Computed values

Calculations on the reaction hexyne → C6H9* + H* (by C-H scission; hexyne = 3-hexyne) on bare Mo(110) (1.12 nm² cell) with r²SCAN+rVV10 yield a partial charge of the reacting Mo atom at the transition state from Bader analysis of 0.43 e, a partial charge of the reacting C atom at the transition state from Bader analysis of -0.07 e and a partial charge of the reacting H atom at the transition state from Bader analysis of -0.22 e.
With r²SCAN+rVV10, we obtain for the reaction O-H* + MoO2Cl2 → O-MoO2Cl* + HCl at a full inhibitor layer of benzotriazole (bound by benzotriazole + OH* → C6H4N3* + H2O; 2.1 per nm²), less one molecule per cell, on amorphous SiO2 with 4.1 OH/nm² (1.45 nm² supercell) (remark: one patch of a glass that a learned potential made; the reference layer relaxed to a lower form; the slab has a lower form) a partial charge of the reacting Mo atom at the transition state from Bader analysis of 2.57 e and a partial charge of the reacting Cl atom at the transition state from Bader analysis of -0.56 e.
With r²SCAN+rVV10, we obtain for the reaction Mo(NtBu)2(NMe2)2 → Mo(NtBu)2(NMe2)* + NMe2* (Mo(NtBu)2(NMe2)2 = bis(tert-butylimido)bis(dimethylamido)molybdenum) at a full inhibitor layer of aniline (bound by aniline → C6H6N* + ½ H2; 2.0 per nm²) on bare W(110) (1.48 nm² cell) (remark: an unconfirmed saddle) a partial charge of the reacting Mo atom at the transition state from Bader analysis of 1.88 e and a partial charge of the reacting N atom at the transition state from Bader analysis of -1.20 e.